Calculated properties

Calculations on a Zn atom (bonded to 4 O; 3.47 Å from the defect) at an O vacancy holding one H (charge -1; as H on metal; the missing O was bonded to 2 Ga and 2 Zn; nearest metals Ga at 1.8 Å, Zn at 2.5 Å, Ga at 2.9 Å, In at 3.3 Å and Zn at 3.5 Å) in amorphous InGaZnO4 with a low mass density of 5.24 g cm⁻³ with DFT-r2SCAN (remark: such values missed their lab check; a learned potential made the glass; it may ionize in a larger cell; metals trap two of the electrons, and in HSE06 such forms are almost never as stable as charge +1; includes a lasting rearrangement of the glass) yield a ⁶⁷Zn quadrupolar coupling constant C_Q of -32.6 MHz and an asymmetry parameter of the nuclear quadrupole interaction of 0.68.